{"compound": "Mo self-adatom on Mo(110) with 25 at.% Ir in the outermost layer", "method": "r2SCAN+rVV10", "remark": "this method missed its lab check on metal adatoms; the added element's arrangement is assumed", "E_ad, free-atom reference (negative for exothermic adsorption) [eV]": -5.091}
{"compound": "individual Cu adatom on Ru(0001) in the presence of 0.25 ML of coadsorbed C", "method": "r2SCAN+rVV10", "remark": "this method missed its lab check on metal adatoms; the added element's arrangement is assumed", "E_ad, free-atom reference (negative for exothermic adsorption) [eV]": -3.546}
{"compound": "Bi/Cu(111) (single adatom)", "method": "GGA-PBEsol", "remark": "the same calculation in r2SCAN+rVV10 missed its lab check on metal adatoms", "E_ad, free-atom reference (negative for exothermic adsorption) [eV]": -3.263}
{"compound": "single iridium adatom on Ir(111) under a 3% biaxial compressive strain", "method": "r2SCAN+rVV10", "remark": "this method missed its lab check on metal adatoms", "E_ad, free-atom reference (negative for exothermic adsorption) [eV]": -5.181}
{"compound": "Ta/β-Mo₂N(001) (single adatom, clean surface)", "method": "r2SCAN+rVV10", "remark": "this method missed its lab check on metal adatoms; the adatom is metastable, as it's lower once it enters or rearranges the surface; the slab's magnetism may be an artefact", "E_ad, free-atom reference (negative for exothermic adsorption) [eV]": -6.281}
{"compound": "isolated Mo adatom on W(110) with 25% Zr in the top layer", "method": "GGA-PBEsol", "remark": "the same calculation in r2SCAN+rVV10 missed its lab check on metal adatoms; the added element's arrangement is assumed", "E_ad, free-atom reference (negative for exothermic adsorption) [eV]": -6.219}
{"compound": "a single Ru adatom on one layer of pseudomorphic Ni on Co(0001)", "method": "RPBE", "remark": "the same calculation in r2SCAN+rVV10 missed its lab check on metal adatoms; the added element's arrangement is assumed", "E_ad, free-atom reference (negative for exothermic adsorption) [eV]": -3.780}
{"compound": "isolated Cu adatom on Ta(110) with 25% Sb in the top layer", "method": "r2SCAN+rVV10", "remark": "this method missed its lab check on metal adatoms; probably depends on the cell's size; the added element's arrangement is assumed", "E_ad, free-atom reference (negative for exothermic adsorption) [eV]": -3.699}
{"compound": "a single Au adatom on Ti(0001)", "method": "RPBE", "remark": "the same calculation in r2SCAN+rVV10 missed its lab check on metal adatoms", "E_ad, free-atom reference (negative for exothermic adsorption) [eV]": -3.646}
{"compound": "single Mo adatom on Cl-terminated Si(111) (one Cl per surface Si atom)", "method": "HSE06+D3(BJ)//r2SCAN+rVV10", "remark": "the same calculation in r2SCAN+rVV10 missed its lab check on metal adatoms", "E_ad, free-atom reference (negative for exothermic adsorption) [eV]": -3.207}
{"compound": "Cu_1 on clean NiAl(110)", "method": "r2SCAN+rVV10", "remark": "this method missed its lab check on metal adatoms", "E_ad, free-atom reference (negative for exothermic adsorption) [eV]": -3.464}
{"compound": "isolated Rh adatom on Rh(100)", "method": "GGA-PBEsol", "remark": "the same calculation in r2SCAN+rVV10 missed its lab check on metal adatoms", "E_ad, free-atom reference (negative for exothermic adsorption) [eV]": -5.741}
{"compound": "single F adatom supported on a MoS₂ monolayer sheet", "method": "rev-vdW-DF2", "remark": "not checked against measurements", "E_ad, free-atom reference (negative for exothermic adsorption) [eV]": -1.727}
{"compound": "single Cu adatom on graphene under 3% of biaxial tension", "method": "GGA-PBEsol", "remark": "the same calculation in r2SCAN+rVV10 missed its lab check on metal adatoms", "E_ad, free-atom reference (negative for exothermic adsorption) [eV]": -0.695}
{"compound": "individual Al adatom on the bare Ta-terminated (0001) face of θ-phase TaN", "method": "r2SCAN+rVV10", "remark": "this method missed its lab check on metal adatoms; the program warned about an electronic state; the slab's magnetism may be an artefact", "E_ad, free-atom reference (negative for exothermic adsorption) [eV]": -4.177}
{"compound": "Al/Au(111) (single adatom)", "method": "GGA-PBEsol", "remark": "the same calculation in r2SCAN+rVV10 missed its lab check on metal adatoms", "E_ad, free-atom reference (negative for exothermic adsorption) [eV]": -3.686}